Computed values

compound	symmetry	method	energy of formation [eV/atom]
Sn2PaLi3Te6	#12	r2SCAN+rVV10	-0.81
CsBaErO3	Cmcm	DFT-r2SCAN	-2.90
C8H12CuN18O6	#2	r2SCAN+rVV10	-0.04
NiTa2	#69	DFT-r2SCAN	-0.09